Calculated properties

MgAl2S4/HfS2 van der Waals heterostructure by r2SCAN+rVV10 -> areal binding energy 12.9 meV Å⁻², vdW gap width 3.38 Å, interface dipole (ID) -0.0841 eV